* a-TiO2 (4.1 OH/nm²), reaction O-H* + Ti(NMe2)4 → O-Ti(NMe2)3* + HNMe2 (Ti(NMe2)4 = tetrakis(dimethylamido)titanium) at a full inhibitor layer of aniline (bound by aniline + OH* → C6H6N* + H2O; 2.7 per nm²), less one molecule per cell,, 1.46 nm² surface unit cell: r²SCAN+rVV10 (remark: one patch of a glass that a learned potential made) reacting H-N distance at the transition state 1.56 Å, reacting Ti-O distance at the transition state 2.22 Å, reacting O-H distance at the transition state 1.03 Å, reacting Ti-N distance at the transition state 2.30 Å
* a-HfO2 (6.7 OH/nm²), reaction O-H* + Hf(NMe2)4 → O-Hf(NMe2)3* + HNMe2 (Hf(NMe2)4 = tetrakis(dimethylamido)hafnium) at a full inhibitor layer of trimethoxy(propyl)silane (bound by Si(nPr)(OMe)3 + H* → SiC5H13O2* + CH4O; 2.5 per nm²), less one molecule per cell,, 1.19 nm² surface unit cell: r²SCAN+rVV10 (remark: one patch of a glass that a learned potential made) reacting H-N distance at the transition state 2.37 Å, reacting Hf-O distance at the transition state 2.28 Å, reacting O-H distance at the transition state 0.97 Å, reacting Hf-N distance at the transition state 2.09 Å
* non-crystalline Si3N4 with 4.3 surface NH2 and 4.3 surface NH per square nanometer, reaction N-H* + Hf(NMe2)4 → N-Hf(NMe2)3* + HNMe2 (Hf(NMe2)4 = tetrakis(dimethylamido)hafnium) at a full inhibitor layer of hexafluoroacetylacetone (enol) (bound by Hhfac + NH2* → C5HO2F6* + NH3; 1.7 per nm²), 1.16 nm² surface unit cell: r²SCAN+rVV10 (remark: one patch of a glass that a learned potential made; the slab has a lower form) reacting H-N distance at the transition state (shortest of 4) 1.02 Å, reacting H-N distance at the transition state (longest of 4) 3.30 Å, reacting Hf-N distance at the transition state (shorter of two) 2.23 Å, reacting Hf-N distance at the transition state (longer of two) 2.68 Å
* amorphous SiO2 with 4.1 OH per nm², reaction O-H* + Hf(NMe2)4 → O-Hf(NMe2)3* + HNMe2 (Hf(NMe2)4 = tetrakis(dimethylamido)hafnium) at a full inhibitor layer of benzotriazole (bound by benzotriazole + OH* → C6H4N3* + H2O; 2.1 per nm²), 1.45 nm² cell: r²SCAN+rVV10 (remark: one patch of a glass that a learned potential made; the slab has a lower form) reacting H-N distance at the transition state 2.50 Å, reacting Hf-O distance at the transition state 2.44 Å, reacting O-H distance at the transition state (shortest of 3) 0.97 Å, reacting O-H distance at the transition state (longest of 3) 1.62 Å, reacting Hf-N distance at the transition state 2.11 Å